First-principles data

When ZrGeSi2O8 (space group P3) is calculated with r2SCAN, the lattice parameter a is 5.278 Å, the c-axis lattice parameter is 9.294 Å, the D_calc is 2.577 g/cc, the average nearest-neighbor distance is 1.653 Å, the shortest Zr nearest-neighbour distance is 1.949 Å and the maximum first-shell Zr–neighbour separation r_max is 1.963 Å. When Fe2 Pb1 Ru1 (space group Fm-3m) is calculated with AM05, the total magnetic moment per atom is 1.48 Bohr magnetons per atom. When Cd1 Mg1 Te2 (space group P4/mmm) (uniaxial strain ∥ [001]: -1.5%) is calculated with revPBE, the density of states within about 0.2 eV of the Fermi energy is 0.215 states/eV per atom and the average electron speed at the Fermi level is 4.498 10⁵ m/s. When C2 Si1 Ti1 (space group R3m) is calculated with r2SCAN0, the computed minimum direct energy gap is 3.112 eV. When O4 Sc1 Ta1 (space group Cmmm) is calculated with PBE, the formation energy is -3.13 eV/atom. When HfTi3N4 (space group R-3m) (+2% uniaxial strain along [0001]) is calculated with optB86b-vdW, the density of states within about 0.2 eV of the Fermi energy is 0.390 states/eV per atom. When As2 Ta1 W1 (space group Pmm2) ((100) biaxial strain, ε = -3.6%) is calculated with PBEsol, the V/N is 15.9 Å³/atom. When Ge2 Pb5 Si5 (space group P3m1) is calculated with PBE, the density of states within about 0.4 eV of the Fermi energy is 0.376 states/eV per atom. When Bi1 P1 Se4 (space group Cm) is calculated with PET-OMat-S (machine-learned potential), the lowest q = 0 optical phonon frequency ν_opt (minus sign if imaginary) is -44.62 cm^-1. When Sn3N4 (space group I-43d) is calculated with MACE-MPA-0 (machine-learned potential), the G_VRH is 39.65 GPa, the polycrystalline Young's modulus (Hill) is 106.3 GPa, the stiffness matrix element C11 is 136.1 GPa, the stiffness matrix element C12 is 98.96 GPa and the stiffness matrix element C44 is 65.49 GPa. When Sn3N4 (γ, spinel, Fd-3m) is measured, the shear modulus is 64 GPa (nanoindentation). When PtCo3Si4 (space group Amm2) (+0.5% biaxial strain in the (010) plane) is calculated with PBE, the total magnetic moment per atom is 0.20 Bohr magnetons per atom. We ran HSE06 on Hf1 Mg1 O6 Pb1 Ti1 (space group Amm2) (at 6 gigapascals) and found that its computed band gap is 3.01 eV. When Pb4 S1 Se3 (space group P4/mmm) is calculated with r2SCAN+rVV10, the computed minimum direct energy gap is 0.524 eV. We ran PBEsol on Se4 Sn1 Zr1 (space group Imma) (remark: doubtful: it includes the strain energy of another functional's geometry) and found that its formation energy is -0.75 eV/atom. When HfZrCN (space group P2/m) (-1.5% uniaxial strain along [001]) is calculated with MS2, the density of states within about 0.2 eV of the Fermi energy is 0.240 states/eV per atom. We ran PET-OMat-S (machine-learned potential) on N3 Ta1 Ti1 V1 (space group Imm2) and found that its V/N is 9.8 Å³/atom. When Al3 Cu1 Ni1 (space group P3m1) is calculated with PBE, the V/N is 14.4 Å³/atom. We ran PBE on Cs4BiTaCl12 (space group P-3m1) and found that its formation energy is -1.67 eV/atom. We ran PBEsol on Ag5 Cu1 Sn2 (space group Pm) (uniaxial strain ∥ [001]: -1%) and found that its density of states within about 0.2 eV of the Fermi energy is 0.263 states/eV per atom. We ran PBE on Cd1 Mg4 O6 Zn1 (space group Pm) ((001) biaxial strain, ε = +1%) (remark: doubtful) and found that its harmonic average of the effective mass of holes over crystal directions is 1.998 m0. We ran PET-MAD-S 1.6 (machine-learned potential) on Hg2 Pb1 Se2 Te1 (space group Immm) and found that its incompressibility is 49 GPa. When Al1 Ga3 P4 (space group Amm2) ((001) biaxial strain, ε∥ = +2%, ε⊥ = 0) is calculated with PW91, the harmonic average of the effective mass of holes over crystal directions is 0.204 m0, the E_strain is 9.282 meV per atom and the avg. in-plane stress (+ = tension) is 3.375 GPa. We ran r2SCAN on Br3 Cl1 Na4 (space group Pm-3m) and found that its effective mass of electrons is 0.35 m0. We ran PBEsol on Al1 In1 N4 Sc2 (space group R3m) ((0001) biaxial strain, ε = +0.5%) and found that its harmonic average of the effective mass of holes over crystal directions is 0.605 m0, its E_strain is 0.743 meV per atom and its avg. in-plane stress (+ = tension) is 2.417 GPa. When Ge1 Mg1 O6 Si1 Zn1 (space group R3) is calculated with r2SCAN (remark: doubtful), the harmonic average of the effective mass of holes over crystal directions is 3.146 m0. We ran PBEsol on HfZrN2 (space group P4/mmm) (-0.8% biaxial strain in the (001) plane) and found that its ε⊥ (normal to the (001) plane) is 0.334 %. When O6 Pt1 Sr2 Te1 (space group I4/m) (at 6 gigapascals) is calculated with PBE, the dilatation ΔV/V is -3.834 %. When a sheet of SnGeSSe is calculated with LDA (remark: doubtful), the electron affinity is 3.98 eV. When fluorite-type PtSn2 is calculated with optB86b-vdW, the density of states within about 0.2 eV of the Fermi energy is 0.359 states/eV per atom, the average electron speed at the Fermi level is 8.831 10⁵ m/s, the G_VRH is 24.05 GPa, the polycrystalline Young's modulus (Hill) is 66.75 GPa, the stiffness matrix element C11 is 141.2 GPa and the stiffness matrix element C12 is 78.00 GPa. We ran LDA on alpha-Na2IrO3 and found that its total magnetic moment per atom is 0.01 Bohr magnetons per atom. We ran PBEsol on Hf1 Se8 V3 (space group P1) (at the lattice parameters of HfZr3Se8) and found that its total magnetic moment per atom is 0.25 Bohr magnetons per atom. When Mn3 O8 Rh2 (space group Cmce) is calculated with r2SCAN, the total magnetic moment per atom is 0.85 Bohr magnetons per atom.